Crystal & Space group & Case & Method & Remark & Result \\
\hline
Ba1 O6 Pd1 Sr1 Zr1 & #216 & - & LC-ωPBE & - & elastic Debye temperature 576.1 K \\
Au2 In1 Sn1 & #225 & - & rMS-RPBEl & - & density of states within about 0.2 eV of the Fermi level 0.430 states/eV per atom; mean Fermi velocity 12.99 10⁵ m/s \\
Al4 Ni1 Rh3 & #123 & - & BEEF-vdW & - & volume 13.3 Å³/atom \\
Ga2 Ir1 Sc1 & #63 & uniaxial strain ε = -1.5% along [010] & r²SCAN & - & density of states within about 0.2 eV of the Fermi level 0.528 states/eV per atom; energy relative to the unstrained cell 1.784 meV/atom; uniaxial stress, positive in tension -2.240 GPa \\
stannite-type Cu2ZnGeS4 & - & - & rev-vdW-DF2 & - & energy of formation -0.55 eV/atom \\
Co5 Si1 & #65 & - & r²SCAN & - & net moment 1.39 μB/atom \\
Cu1 Hf1 In1 Pd1 & #216 & +3% biaxial strain parallel to (110) & r2SCAN-L & - & calculated band gap 0.00 eV \\
Ag1 Al1 Ta1 & #74 & - & r²SCAN & - & volume 16.3 Å³/atom \\
Al2Se2Te & I41md & - & GGA-PBEsol & doubtful & hole mass (harmonic mean over directions) 0.518 m_e \\
As1 Au1 Si1 & #160 & uniaxial strain ε = +1.5% along [11-20] & optB88-vdW & - & volume 23.6 Å³/atom \\
Mo6 Nb1 Ta1 & #38 & - & SOGGA & - & volume 15.7 Å³/atom \\
Cu4 In1 La1 & #216 & -2% biaxial strain parallel to (001) & PET-OMat-S (machine-learned potential) & - & energy relative to the unstrained cell 4.628 meV/atom; mean in-plane stress, positive in tension -2.211 GPa \\